Task: estimate the r²SCAN result for diffusion of the pair of substitutional Ge and a vacancy on Si sites along the (211) twin boundary in C11b WSi2 (remark: not checked against measurements; may be too low, as the bulk's cell is small).
Answer: segregation energy from the same defect in bulk WSi2 (negative if bound) -1.26 eV